Simulation summary

| crystal | case | functional | remark | result |
|---|---|---|---|---|
| AlMe2(OiPr) adsorbed on AlN(0001), with NH2 on three in four of the top Al atoms and NH3 on the rest | undissociated, 1.00 molecules/nm² | rev-vdW-DF2//r2SCAN+rVV10 | not checked against measurements; the slab has an unscreened polarization field; counts from the monomer, though the vapour can be largely dimers | E_slab+ads − E_slab − E_ads,free -1.30 eV |
| MoF6 on hydroxylated h-La2O3(0001) (10.0 OH/nm²) | undissociated, 0.83 molecules/nm² | rev-vdW-DF2//r2SCAN+rVV10 | not checked against measurements; one of several forms of this termination; the surface is metastable, as it has a lower form; a bond of the surface opens | E_slab+ads − E_slab − E_ads,free -3.10 eV |
| Si(NCO)4 adsorbed on the hydroxylated (0001) surface of α-Al2O3, with 15.3 bridging OH groups per nm² | undissociated, 0.73 molecules/nm² | RPBE-D3//r2SCAN+rVV10 | not checked against measurements | E_slab+ads − E_slab − E_ads,free -0.94 eV |
| RuCp2 adsorbed on Ge(100)-(2×1), with one OH and one H on each dimer, and every OH on the same side of the row | undissociated, 0.78 molecules/nm² | HSE06-D3//r2SCAN+rVV10 | not checked against measurements | E_slab+ads − E_slab − E_ads,free -0.72 eV |
| Al(C2H5)2(acac) adsorbed on Al-terminated RuAl(100) | acac: acetylacetonate | RPBE//rev-vdW-DF2 | the same calculation in rev-vdW-DF2 missed its lab check | chemisorption or physisorption energy (negative if bound) -0.76 eV; formation energy ΔEf with respect to solid aluminum and gaseous CH4, H2O and H2 6.96 eV |
| SiF4 adsorbate on 4H-SiC(0001) with a complete Si–H termination layer | undissociated, 1.02 molecules/nm² | r2SCAN+rVV10 | not checked against measurements | E_slab+ads − E_slab − E_ads,free -0.18 eV |
| Ru(EtCp)2 adsorbed on hydroxylated monoclinic ZrO2(-111), with 4.5 bridging OH per nm² | undissociated, 0.75 molecules/nm² | r2SCAN+rVV10 | not checked against measurements | E_slab+ads − E_slab − E_ads,free -1.06 eV |
| AlF2I adsorbed on Al-terminated Al3Ta(110) | - | rev-vdW-DF2 | this method missed its lab check | chemisorption or physisorption energy (negative if bound) -2.52 eV; formation energy ΔEf with respect to solid aluminum and gaseous HF, HI and H2 -5.90 eV |
| NH adsorbed on bare cubic TaN(100), distorted | coverage 0.65 per nm², intact | RPBE | the same calculation in r2SCAN+rVV10 missed its lab check; the thin slab distorts; the surface is metastable, as it has a lower form | E_slab+ads − E_slab − E_ads,free -4.82 eV |
| aniline adsorbed on bare anatase TiO2(101) | undissociated, 0.86 molecules/nm² | r2SCAN+rVV10 | - | E_slab+ads − E_slab − E_ads,free -1.46 eV |
| ZnEt2 adsorbed on chlorinated monoclinic HfO2(-111), with 2.3 terminal Cl and 6.9 bridging Cl per nm² | undissociated, 0.76 molecules/nm² | RPBE-D3//r2SCAN+rVV10 | not checked against measurements | E_slab+ads − E_slab − E_ads,free -0.53 eV |
| Mo(CO)6 adsorbed on Mo(110)-(2×1)-O with 0.5 ML O in threefold hollows | undissociated, 0.89 molecules/nm² | r2SCAN+rVV10 | not checked against measurements; at best metastable, as a reacted form is lower in r2SCAN+rVV10 | E_slab+ads − E_slab − E_ads,free -0.94 eV |
| SiMe3(NMe2) adsorbed on amorphous SiO2 with 4.1 OH per nm² | undissociated, 0.69 molecules/nm² | HSE06-D3//r2SCAN+rVV10 | the same calculation in r2SCAN+rVV10 missed its lab check; one small patch, and a learned potential made the glass; the surface is metastable, as it has a lower form | E_slab+ads − E_slab − E_ads,free -1.16 eV |
| MoF5 surface species on tetragonal MoSi2(110) with Mo and Si in the outermost layer | - | RPBE//rev-vdW-DF2 | the same calculation in rev-vdW-DF2 missed its lab check | chemisorption or physisorption energy (negative if bound) -2.13 eV; energy of formation from Mo(s), HF(g) and H2(g) -2.80 eV |
| SiMe3(NMe2) adsorbed on a free monolayer of WS2 | undissociated, 0.72 molecules/nm² | r2SCAN+rVV10 | not checked against measurements | E_slab+ads − E_slab − E_ads,free -0.53 eV |
| SiF4 on NH-covered TiN(111) (θ = 1 ML NH, next-layer N sites) | undissociated, 1.08 molecules/nm² | vdW-DF2 | not checked against measurements; an idealized termination | E_slab+ads − E_slab − E_ads,free -0.23 eV |